Simulation summary

gadolinium-doped ZrO2 in the polar Pca2_1 phase, Gd on 12.5% of cation sites with compensating V_O on 3.12% of O sites, at zero stress, single quasirandom Zr28Gd4O62 supercell without domain walls, tensor axes: 1 long axis, 3 along P (P = 0 in fluorite); r2SCAN (remark: not checked against measurements; a more distorted form of the stress-free polar phase is lower); piezoelectric coefficient d33: -1.5 pm/V; piezoelectric coefficient d31: -0.2 pm/V; piezoelectric coefficient d32: -2.6 pm/V; piezoelectric coefficient d15: -0.3 pm/V; piezoelectric coefficient d24: 11.8 pm/V; d33,f of a substrate-clamped film along the c axis: -2.45 pm/V
amorphous SiO2 with 4.1 OH per nm², reaction O-[C6H15Si]* + HfCl4 → O-HfCl3* + [C6H15Si]Cl at a full inhibitor layer of butyl(dimethylamino)dimethylsilane (bound by SiMe2(nBu)(NMe2) + H* → SiC6H15* + C2H7N; 2.1 per nm²), less one molecule per cell,, 1.45 nm² cell; rev-vdW-DF2//r²SCAN+rVV10 (remark: not checked against measurements; one patch of a glass that a learned potential made; the slab has a lower form); ΔE‡ relative to the separated reactants: 0.75 eV; transition-state energy relative to the adsorbed state: 1.51 eV; reaction energy from the separated reactants to the adsorbed products: -0.30 eV; overall energy change of reaction from isolated reactants to isolated products: -0.04 eV
bare amorphous InGaZnO4, O atom (bonded to Ru, and to In of the surface) of intact adsorbed RuO4, coverage 0.86 per nm²; r²SCAN ΔSCF on r²SCAN+rVV10 geometries (remark: its lab check passed, but had no case like this; one small patch, and a learned potential made the glass; less sure, as electrons probably drifted into a level that the hole pulls down); O 1s binding energy (referenced to the vacuum level of the adsorbate-free surface, calibrated to one measured line): 536.36 eV; O 1s binding energy shift relative to the substrate peak: 0.32 eV; O 1s core-level shift from the substrate line (final-state part only): -1.12 eV
gaseous AuBr3⁻, doublet, anion of: gold tribromide; ωB97X-D3(BJ); harmonic vibrational wavenumber (mode 1 of 6, in increasing order): 46 1/cm; harmonic vibrational wavenumber (mode 2 of 6, in increasing order): 65 1/cm; harmonic vibrational wavenumber (mode 3 of 6, in increasing order): 74 1/cm; harmonic vibrational wavenumber (mode 4 of 6, in increasing order): 186 1/cm; harmonic vibrational wavenumber (mode 5 of 6, in increasing order): 206 1/cm; harmonic vibrational wavenumber (mode 6 of 6, in increasing order): 249 1/cm
4H-CSi, substitutional selenium on the carbon site (Se_C), site 2b, first coordination shell 4 × Si, average site–Si distance 1.88 Å; DD-RSH-CAM (remark: this charge state isn't settled); nearest-neighbor Se-Si distance (charge state +2): 2.24 Å; Se displacement from the ideal lattice site, charge state +2: 0.01 Å; nearest-neighbor Se-Si distance (charge state 0): 2.25 Å; Se displacement from the ideal lattice site, charge state 0: 0.07 Å
AlMe3 adsorbed on hydroxylated monoclinic HfO2(001), with 7.6 bridging OH per nm², coverage 0.95 per nm², intact; r²SCAN+rVV10; surface distortion energy: 0.52 eV; molecular deformation energy on adsorption: 0.72 eV; adsorbate-surface interaction energy relative to the deformed fragments: -3.05 eV; nonlocal vdW term of the adsorption energy: -0.44 eV
gaseous GeH2(NMe3), name: dihydrido(trimethylamine)germanium; r²SCAN-D4//ωB97X-D3(BJ) (remark: not checked against measurements); first vertical ionization energy: 7.47 eV; IP_ad: 6.87 eV; electron affinity (adiabatic, anion in loosely held pieces): 0.21 eV; negative-ion vertical detachment energy (ion made up of loosely held fragments): 1.48 eV
clean Co(0001) surface, reaction Ru(tmm)(CO)3 → C7H5O3Ru* + H* (by C-H scission; Ru(tmm)(CO)3 = tricarbonyl(trimethylenemethane)ruthenium) at a full inhibitor layer of aniline (bound by aniline → C6H6N* + ½ H2; 2.0 per nm²), 10 Pa gas pressure, 1.47 nm² cell; transition-state theory on rev-vdW-DF2//r²SCAN+rVV10 (remark: not checked against measurements; from a constrained structure, not a true saddle; the inhibitors move aside, over an unknown barrier; the top may be a constrained point on the way into the layer; with estimated vibrations); Arrhenius E_a of the reaction from the adsorbed state at 250 °C: 0.58 eV; log10(k/s⁻¹) from the adsorbed state at 250 °C: 6.4; log10 of the reverse rate constant in s⁻¹ at 250 °C: -8.6; log10 of the reaction probability per impingement at T = 250 °C: -8.6